r²SCAN+rVV10 run on Sc4SnSe3 (P4/nmm) finished: atomic volume = 21.5 Å3/atom
r²SCAN+U run on Ni5Mg3Bi14As2O48 (P2) finished: modulus of elasticity in shear = 71 GPa, Young's modulus E = 184 GPa
DFT-r2SCAN run on In2Hf2C (P6_3/mmc), (0001)-oriented surface (remark: on (0001), next to In) finished: r2SCAN E_act for surface dissociation of H2 (gas-phase initial state) = 1.18 eV, r2SCAN TS energy for H2 dissociation relative to the gas-phase molecule and clean surface = 1.18 eV, r2SCAN dissociative adsorption energy of H2 (adjacent fragments) = 0.40 eV
r²SCAN+U run on layered lithium iron(III) oxide finished: computed band gap = 1.84 eV
DFT-r2SCAN run on MgYLaO4 (Pnma) finished: theoretical density = 5.74 g/cm³, E_hull (compound itself excluded from the hull) = 158 meV atom⁻¹, cohesive energy = 6.41 eV per atom
r²SCAN+rVV10 run on CoTh (R-3m) finished: highest magnetic moment on any atom = 0.44 μB, saturation magnetization = 0.00 T, magnitude of the spin polarization at the Fermi level = 0.00 %, ferromagnetic stabilization energy relative to the lowest competing magnetic order = -6 meV per magnetic atom
DFT-r2SCAN run on GaIn5Rh3Te (Fmm2), (111)-oriented surface finished: γ_surf = 0.92 J m-2
DFT-r2SCAN run on Zn23N16 (P1) finished: heat of formation = 0.03 eV per atom
DFT-r2SCAN run on Nb32Ge15B (Cm) finished: net magnetization = 0.00 μ_B/atom
DFT-r2SCAN run on NdNi2Si2 (I4/mmm), (105) surface, no spin finished: γ_surf = 1.59 J m-2
HSE06+D3 run on InSiSe3 (P-31m) finished: net magnetization = 0.00 μ_B/atom
DFT-HSE06 run on calcium indium sulfide (Fddd) finished: computed band gap = 3.14 eV; vs observed: CaIn2S4 (Fd-3m): band gap = 1.98 eV
DFT-r2SCAN run on Zr2Tb4N5 (P-3m1), (01-14)-oriented surface finished: γ_surf = 1.17 J m-2
DFT-HSE06 run on ZnAg4Ca3As4S12 (R3) finished: computed band gap = 2.99 eV
r²SCAN+U run on W12GaY11O48 (Cm) finished: theoretical density = 7.15 g/cm³, E_hull (compound itself excluded from the hull) = 84 meV atom⁻¹
DFT-r2SCAN run on Au2CuTi3 (P4/nmm), (001)-oriented surface finished: γ_surf = 1.45 J m-2
DFT-r2SCAN run on ZrTiZn4 (F-43m) finished: atomic volume = 15.7 Å3/atom
DFT-r2SCAN run on SnRuCo2Zr4Sc8Ge2 (Immm) finished: theoretical density = 5.44 g/cm³, cohesive energy = 5.02 eV per atom, density of states at the Fermi level = 0.553 per eV per atom
HSE06 without dispersion (on r²SCAN+rVV10's structures) run on sodium hexahydroxostannate (R-3), scheme: MBD-FI, parts: layers finished: HSE06 interlayer binding energy without van der Waals correction = 9.6 meV Å⁻²
DFT-PBEsol run on TcTa11Ge24 (C222) finished: theoretical density = 11.26 g/cm³, E_hull (compound itself excluded from the hull) = 18 meV atom⁻¹, density of states at the Fermi level = 0.35 per eV per atom
DFT-r2SCAN run on Al6Co8Y9Lu (Pm), (102)-oriented surface finished: γ_surf = 1.10 J m-2
DFT-r2SCAN run on Mo12Mg7Rb2O32 (R-3m) finished: theoretical density = 5.22 g/cm³, E_hull (compound itself excluded from the hull) = 52 meV atom⁻¹, cohesive energy = 5.58 eV per atom, density of states at the Fermi level = 0.37 per eV per atom
DFT-r2SCAN run on Hf16Ni31Al16Pb (I-4m2) finished: heat of formation = -0.58 eV per atom
DFT-r2SCAN run on Al3CuTaHf (R3m) finished: modulus of elasticity in shear = 119 GPa, Young's modulus E = 284 GPa